formula & space group & case & theory & remark & distance from the Cu atom to its nearest neighbour, P (charge 0) [Å] & displacement of the Cu atom from the lattice site (charge 0) [Å] \\
\hline
zinc-blende AlP & F$\bar{4}$3m & Cu-for-Al substitution & r2SCAN & this charge state isn't settled & 2.29 & 0.08 \\